m-HfO₂, Ni_Hf, total spin moment of 1 μB in the +1 charge state and 2 μB in the 0 charge state by DFT-HSE06 (remark: the same atoms are lower as another defect; the spin is unsure; the host also self-traps holes; such energies were too low in their lab check) => vertical optical ionization energy, hole to the valence band, initial charge state +1 1.82 eV